| crystal | case | functional | remark | initial-state chemical shift of the In 1s binding energy from its mean in the defect-free film [eV] | change in the atom's initial-state In 1s binding energy on introducing the defect [eV] |
|---|---|---|---|---|---|
| amorphous InGaZnO4 | In atom (bonded to 6 O; 3.50 Å from the defect) at interstitial H (charge -1; as H on metal; nearest metals Zn at 1.6 Å, Zn at 1.8 Å, Ga at 2.6 Å, Zn at 2.7 Å and In at 3.2 Å) | r²SCAN | not checked against measurements; a learned potential made the glass; usually not the lowest form at this charge; without the cell's charged background, about 0.2 eV higher per unit of positive charge; with the core hole its sign may differ | 0.03 | 0.03 |